Calculated properties

Formula; Symmetry; Case; Theory; N(E) within ~0.2 eV of EF [states/eV per atom]
Au2PdTi; #59; (100) surface plane, slab thickness = 9.4 Å; PBEsol; 0.745